Q: What does r²SCAN+rVV10 give for an inhibitor layer of acetic acid (bound by AcOH + OH* → C2H3O2* + H2O) on hydroxylated m-ZrO₂(-111) surface (4.5 bridging OH/nm²) (surface cell area 1.33 nm², 0.8 molecules nm⁻²)?
A: The average length of the O–Zr bonds anchoring the molecules to the surface is 2.22 Å, the mean Bader charge of the largest adsorbed fragment of a molecule is -0.75 e and the supercell dipole moment change from the uninhibited surface, positive when the positive end points to the vacuum is 0.18 e Å.